First-principles data

When an O atom (bonded to C, and to Zn of the surface; accepting an H bond from O) of intact adsorbed HCOOH on hydroxylated (0001) surface of wurtzite ZnO with 5.6 bridging OH groups per nm² (coverage 0.92 × 10¹⁴ cm⁻²) is calculated with r2SCAN ΔSCF on r2SCAN+rVV10 geometries (remark: the slab has an unscreened polarization field; at best metastable, as a reacted form is lower; a bond of the surface opens), the final-state (screening) part of the O 1s shift (relative to the substrate's own line) is 1.31 eV.